DFT results

HfO2/SiO2 on Si(110), O atom (bonded to 3 Hf at 2.01 to 2.15 Å; 1.7 Å from the defect's centre; 0.8 Å into the amorphous HfO2 from the SiO2/HfO2 interface nearest the channel's upper face) at an O vacancy (charge +2; 0.6 Å into the amorphous SiO2 from the SiO2/HfO2 interface nearest the channel's upper face) in a stack by HSE06 (remark: one small model of the interface; includes a wider rearrangement of the stack) → ground-state intrinsic atomic orbital (IAO) charge on the oxygen atom -0.75 e
amorphous HfO2 on amorphous Al2O3, O atom (bonded to 4 Al at 1.84 to 1.90 Å; 4.4 Å from the defect's centre; 3.5 Å into the amorphous Al2O3 from the interface) at an O vacancy (charge +2; 5.1 Å into the amorphous Al2O3 from the interface) in a stack by HSE06 (remark: one small model of the interface; includes a wider rearrangement of the stack) → ground-state intrinsic atomic orbital (IAO) charge on the oxygen atom -0.86 e
Al2O3 on SiO2 (both amorphous), O atom (bonded to 3 Al at 1.74 to 1.95 Å; 2.7 Å from the defect's centre; 3.2 Å into the amorphous Al2O3 from the interface) at an O vacancy with added 2 H (charge 0; 0.8 Å into the amorphous Al2O3 from the interface) in a stack by HSE06 (remark: one small model of the interface) → ground-state intrinsic atomic orbital (IAO) charge on the oxygen atom -0.89 e
SiO2 on InGaZnO4 (both amorphous), O atom (bonded to 1 Si at 1.59 Å and 1 Zn at 1.88 Å with an angle of 134°; 1.7 Å from the defect's centre; 0.7 Å into the amorphous InGaZnO4 from the interface) at interstitial H (charge +1; 2.5 Å into the amorphous InGaZnO4 from the interface) in a stack by HSE06 (remark: one small model of the interface) → ground-state intrinsic atomic orbital (IAO) charge on the oxygen atom -1.07 e
HfO2/SiO2 on (001) Si0.75Ge0.25 coherently strained to silicon, O atom (bonded to 2 Si at 1.66 to 1.67 Å with an angle of 164°; 2.7 Å from the defect's centre; 2.8 Å into the amorphous SiO2 from the Si0.75Ge0.25/SiO2 interface at the channel's lower face) at interstitial H (charge +1; 2.8 Å into the amorphous SiO2 from the SiO2/HfO2 interface nearest the channel's lower face) in a stack by HSE06 (remark: one small model of the interface; the alloy is an ordered stand-in) → ground-state intrinsic atomic orbital (IAO) charge on the oxygen atom -0.90 e
SiO2/strained-Si0.75Ge0.25(001) (in-plane lattice constant of Si), O atom (bonded to 2 Si at 1.60 to 1.64 Å with an angle of 150°; 3.0 Å from the defect's centre; 4.2 Å into the amorphous SiO2 from the interface) at interstitial H (charge -1; 4.5 Å into the amorphous SiO2 from the interface) in a stack by HSE06 (remark: one small model of the interface; the alloy is an ordered stand-in) → ground-state intrinsic atomic orbital (IAO) charge on the oxygen atom -0.93 e
Al2O3 on GaN(0001), O atom (bonded to 3 Al at 1.74 to 1.83 Å; 3.4 Å from the defect's centre; 1.4 Å into the amorphous Al2O3 from the interface at the N face (000-1) of GaN) at an N dangling bond (backed by three Ga) with O in place of the N (charge 0; 1.2 Å into the GaN from the interface at the N face (000-1) of GaN) in a stack by HSE06 (remark: one small model of the interface; the glass has partly ordered) → ground-state intrinsic atomic orbital (IAO) charge on the oxygen atom -0.90 e
orthorhombic Hf0.5Zr0.5O2(100) on amorphous SiO2, O atom (bonded to 1 Si at 1.58 Å and 1 Hf at 2.07 Å with an angle of 97°; 4.7 Å from the defect's centre; 0.5 Å into the amorphous SiO2 from the interface) at an O vacancy (charge -2; 3.0 Å into the orthorhombic Hf0.5Zr0.5O2 from the interface) in a stack by HSE06 (remark: one small model of the interface; the alloy is an ordered stand-in) → ground-state intrinsic atomic orbital (IAO) charge on the oxygen atom -0.88 e
a-Al2O3/ML-MoS2, O atom (bonded to 2 Al at 1.71 to 1.72 Å with an angle of 116°; 0.0 Å from the defect's centre; 1.1 Å into the amorphous Al2O3 from the interface) at an O dangling bond (backed by two Al) (charge -1; 1.1 Å into the amorphous Al2O3 from the interface) in a stack by HSE06 on HSE06+D3(BJ) geometries (remark: one small model of the interface; includes a wider rearrangement of the stack) → ground-state intrinsic atomic orbital (IAO) charge on the oxygen atom -0.97 e
Hf0.5Zr0.5O2 on SiO2/Si(001), O atom (bonded to 3 Si at 1.75 to 1.86 Å; 4.3 Å from the defect's centre; 0.1 Å into the amorphous SiO2 from the Si/SiO2 interface at the channel's lower face) at an O vacancy (charge +2; 1.7 Å into the amorphous SiO2 from the SiO2/Hf0.5Zr0.5O2 interface nearest the channel's lower face) in a stack by HSE06 (remark: one small model of the interface) → ground-state intrinsic atomic orbital (IAO) charge on the oxygen atom -0.84 e
amorphous HfO2 on monolayer WS2, O atom (bonded to 3 Hf at 2.04 to 2.23 Å; 4.4 Å from the defect's centre; 6.6 Å into the amorphous HfO2 from the interface) at an O vacancy (charge +2; 5.2 Å into the amorphous HfO2 from the interface) in a stack by HSE06 on HSE06+D3(BJ) geometries (remark: one small model of the interface; includes a wider rearrangement of the stack) → ground-state intrinsic atomic orbital (IAO) charge on the oxygen atom -0.79 e
Al2O3 on In3GaZn2O8 (both amorphous), O atom (bonded to 1 H at 0.98 Å, 2 In at 2.11 to 2.26 Å and 1 Zn at 2.18 Å; bonded to the added H; 6.2 Å into the amorphous In3GaZn2O8 from the interface) at an O vacancy with added 2 H (charge +4; 6.8 Å into the amorphous In3GaZn2O8 from the interface) in a stack by HSE06 (remark: one small model of the interface; includes a wider rearrangement of the stack; an unsure alignment; the passivant doesn't stay bonded at the defect; the defect has rebonded away from its first site) → ground-state intrinsic atomic orbital (IAO) charge on the oxygen atom -0.81 e
SiO2 layer on the (110) surface of silicon, O atom (bonded to 2 Si at 1.61 to 1.62 Å with an angle of 165°; 2.4 Å from the defect's centre; 3.0 Å into the amorphous SiO2 from the interface) at an O vacancy (charge 0; 0.9 Å into the amorphous SiO2 from the interface) in a stack by HSE06 (remark: one small model of the interface) → ground-state intrinsic atomic orbital (IAO) charge on the oxygen atom -0.92 e
Al2O3 on InGa3Zn2O8 (both amorphous), O atom (bonded to 1 O at 1.30 Å and 1 Al at 1.88 Å with an angle of 109°; bonded to the added O; 3.2 Å into the amorphous Al2O3 from the interface) at interstitial O (charge +1; spin moment 1 μB; 2.2 Å into the amorphous Al2O3 from the interface) in a stack by HSE06 (remark: one small model of the interface; includes a wider rearrangement of the stack) → ground-state intrinsic atomic orbital (IAO) charge on the oxygen atom -0.26 e
HfO2 on In3GaZn2O8 (both amorphous), O atom (bonded to 1 H at 0.97 Å, 1 Ga at 1.90 Å and 1 In at 2.21 Å; bonded to the added H; 6.3 Å into the amorphous In3GaZn2O8 from the interface) at W on In's site with added H (charge +4; 4.5 Å into the amorphous In3GaZn2O8 from the interface) in a stack by HSE06 (remark: one small model of the interface; includes a wider rearrangement of the stack) → ground-state intrinsic atomic orbital (IAO) charge on the oxygen atom -0.79 e
amorphous HfO2 on monolayer MoS2, O atom (bonded to 1 H at 0.99 Å and 3 Hf at 2.27 to 2.29 Å; bonded to the added H; 5.0 Å into the amorphous HfO2 from the interface) at interstitial H (charge +1; 5.4 Å into the amorphous HfO2 from the interface) in a stack by HSE06 on HSE06+D3(BJ) geometries (remark: one small model of the interface) → ground-state intrinsic atomic orbital (IAO) charge on the oxygen atom -0.77 e